PET-OMAD-S (machine-learned potential) run on Cd₃Zn₂S₃Se₂ (R3m), [11̄00] axis strained uniaxially by -4.5% finished: mean atomic volume = 23.4 Å³ per atom
vdW-DF2 run on CdMnTe2 (Cm), +1.5% shear strain between [100] and [010] finished: max. atomic spin moment m_s = 4.428 Bohr magnetons, strain energy per atom = 0.314 meV per atom, shear stress = 0.177 GPa
HSE06@PBE run on Mo₂S₃Se, 2D slab, biaxial in-plane strain ε = +1.2% (remark: doubtful) finished: electron affinity χ = 4.23 eV
EAM (force field) run on AlWMo2 (P2/m), +1.6% biaxial strain in the (100) plane finished: strain energy per atom = 8.665 meV per atom, direction-averaged in-plane stress σ_ip (positive for tension) = 5.236 GPa
PBE+D3(BJ) run on BiSb₃Se₂Te₄ (R3m), -4.5% biaxial (0001) strain at constant perpendicular cell length finished: strain energy per atom = 45.23 meV per atom, direction-averaged in-plane stress σ_ip (positive for tension) = -5.781 GPa
PBEsol run on PtPd₃Ge₂Si₂ (Pm), external pressure of 6 GPa finished: N(E) within ~0.2 eV of E_F = 0.232 states/eV per atom
PBE run on PdPt₂NiSi₂ (R3̄m) (remark: doubtful: it includes the strain energy of another functional's geometry) finished: formation energy per atom = -0.34 eV per atom
PBE run on WIrO6 (P4/mmm), -1% biaxial strain in the (100) plane finished: theoretical band gap = 0.00 eV